DFT results

O vacancy with added 2 H near the interface of HfO2/SiO2 on Si(001), 0.1 Å into the amorphous SiO2 from interface 1, the upper (001) face of Si against SiO2 / r²SCAN (remark: one site in one model; not checked against measurements) / binding energy (positive if bound) relative to 2 separate atoms of interstitial H 6.5 Å into the Si (Fermi level at the VBM of Si): 2.17 eV / binding energy (positive if bound) relative to 2 separate atoms of interstitial H 6.5 Å into the Si (Fermi level at mid-gap of Si): 2.93 eV / binding energy (positive if bound) relative to 2 separate atoms of interstitial H 6.5 Å into the Si (Fermi level at the CBM of Si): 2.91 eV